DFT results

compound & system & functional & result \\
\hline
first-order saddle point on the gas-phase protolysis pathway from MoCl$_{2}$I$_{2}$ + HI to MoClI$_{3}$ + HCl & on the triplet potential energy surface & ωB97X-D3(BJ) & Mo-Cl distance (breaking bond) 2.43 Å; Mo-Cl Mayer bond order (breaking bond) 0.65; H-I distance (breaking bond) 2.07 Å; H-I Mayer bond order (breaking bond) 0.32; Mo-I distance (forming bond) 2.76 Å; Mo-I Mayer bond order (forming bond) 0.79 \\
first-order saddle point on the gas-phase protolysis pathway from MoH$_{2}$(O)Cl$_{2}$ + H$_{2}$ to MoH$_{3}$(O)Cl + HCl & reaction path with 2S+1 = 1 & ωB97X-V & Mo-Cl distance (breaking bond) 2.59 Å; Mo-Cl Mayer bond order (breaking bond) 0.58; H-H distance (breaking bond) 0.95 Å; H-H Mayer bond order (breaking bond) 0.41; Mo-H distance (forming bond) 1.83 Å; Mo-H Mayer bond order (forming bond) 0.45 \\
ligand-exchange intermediate for MoCl$_{4}$(g) + Al(C$_{2}$H$_{5}$)$_{3}$(g) → Mo(C$_{2}$H$_{5}$)Cl$_{3}$(g) + Al(C$_{2}$H$_{5}$)$_{2}$Cl(g) & spin triplet, original bonds retained alongside the new ones & ωB97X-V & Mo-Cl distance (bond that the reaction breaks) 2.63 Å; Mo-Cl Mayer bond order (bond that the reaction breaks) 0.49; Al-C distance (bond that the reaction breaks) 2.12 Å; Al-C Mayer bond order (bond that the reaction breaks) 0.47; Mo-C distance (bond that the reaction forms) 2.28 Å; Mo-C Mayer bond order (bond that the reaction forms) 0.67 \\
MoOCl$_{4}$ + GeH$_{4}$ → MoH(O)Cl$_{3}$ + GeH$_{3}$Cl ligand-exchange transition state in the gas phase & reaction path with 2S+1 = 1 & ωB97X-D3(BJ) & Mo-Cl distance (breaking bond) 2.57 Å; Mo-Cl Mayer bond order (breaking bond) 0.63; Ge-H distance (breaking bond) 1.74 Å; Ge-H Mayer bond order (breaking bond) 0.35; Mo-H distance (forming bond) 1.77 Å; Mo-H Mayer bond order (forming bond) 0.53 \\
protolytic elimination of HCl from MoOCl$_{3}$ + N$_{2}$H$_{4}$ to form MoO(NH$_{2}$NH)Cl$_{2}$ in the gas phase & - & ωB97X-D3(BJ) & Mo-Cl distance (reacting bond in the first reactant) 2.24 Å; Mo-Cl Mayer bond order (reacting bond in the first reactant) 1.09; Hirshfeld charge on the Mo in the first reactant 0.76 e; H-N distance (reacting bond in the second reactant) 1.02 Å; H-N Mayer bond order (reacting bond in the second reactant) 0.99 \\
ligand-exchange pathway from MoCl$_{5}$ + In(CH$_{3}$)$_{3}$ to Mo(CH$_{3}$)Cl$_{4}$ + In(CH$_{3}$)$_{2}$Cl in the gas phase & - & ωB97X-D3(BJ) & Mo-Cl distance (reacting bond in the first reactant) 2.28 Å; Mo-Cl Mayer bond order (reacting bond in the first reactant) 1.13; Hirshfeld charge on the Mo in the first reactant 0.65 e; In-C distance (reacting bond in the second reactant) 2.15 Å; In-C Mayer bond order (reacting bond in the second reactant) 1.03; Hirshfeld charge on the In in the second reactant 0.60 e \\
ligand-exchange pathway from MoF$_{5}$ + SiCl$_{4}$ to MoClF$_{4}$ + SiCl$_{3}$F in the gas phase & - & ωB97X-D3(BJ) & Mo-Cl distance (new bond in the first product) 2.21 Å; Mo-Cl Mayer bond order (new bond in the first product) 1.17; Hirshfeld charge on the Mo in the first product 0.98 e; Si-F distance (new bond in the second product) 1.58 Å; Si-F Mayer bond order (new bond in the second product) 1.18; Hirshfeld charge on the Si in the second product 0.42 e \\